Calculated properties

We ran r²SCAN with spin-orbit coupling on CaWON₂ (space group P2₁) and found that its overall share of the conduction edge's spins on one axis in r2SCAN is 75 % and its valley splitting of the valence edge in r2SCAN is 8 meV.